First-principles data

At the r2SCAN+rVV10 level, an N atom (bonded to 2 C and Si, and to Cu of the surface) of intact adsorbed trimethyl(pyrrolidino)silane on pristine Cu(111) (coverage 0.67 per nm²) shows a distance from N to its nearest bonded C neighbour of 1.50 Å, a largest bonded N–C distance of 1.51 Å, a bond length d(N-Si) of 1.79 Å, an adsorbate–substrate bond distance d(N–Cu) of 2.36 Å and a height along the surface normal, measured from the adsorbate-free slab's topmost heavy atom of 2.6 Å.
At the r2SCAN+rVV10 level, an N atom (in C5H12CuNO; bonded to 3 C and Cu) of the adsorbed product of the step Si-H* + Cu(dmap)2 → Si-Cu(dmap)* + Hdmap (dmap = 1-dimethylamino-2-propoxo) on silicon (100) surface in the 2×1 reconstruction with one hydrogen atom bonded to each dimer atom (coverage 0.85 per nm²) (remark: the product may have lower forms) shows a distance from N to its nearest bonded C neighbour of 1.47 Å, a largest bonded N–C distance of 1.48 Å, a bond length d(N-Cu) of 2.06 Å and a height along the surface normal, measured from the adsorbate-free slab's topmost heavy atom of 3.0 Å.
At the r2SCAN+rVV10 level, an N atom (in C16H41HfN4, which has no bond to the surface; bonded to 2 C and Hf; one of 3 alike) of reacted Hf(NEt2)4 (turned into C16H41HfN4 (with H from the slab, with no bond to the surface)) on Ru(0001), with a full layer of H in fcc hollows (coverage 0.63 per nm²) (remark: other products may be lower) shows a distance from N to its nearest bonded C neighbour of 1.46 Å, a largest bonded N–C distance of 1.47 Å, a bond length d(N-Hf) of 2.00 Å and a height along the surface normal, measured from the adsorbate-free slab's topmost heavy atom of 4.4 Å.
At the r2SCAN+rVV10 level, an N atom (in C6H18N3Si; bonded to 2 C and Si, and to Pd of the surface; one of 2 alike) of reacted SiH(NMe2)3 (split into C6H18N3Si (on Pd) and H (on Pd)) on bare Pd(111) (coverage 0.95 per nm²) (remark: other products may be lower) shows a distance from N to its nearest bonded C neighbour of 1.47 Å, a largest bonded N–C distance of 1.48 Å, a bond length d(N-Si) of 1.82 Å, an adsorbate–substrate bond distance d(N–Pd) of 2.20 Å and a height along the surface normal, measured from the adsorbate-free slab's topmost heavy atom of 2.3 Å.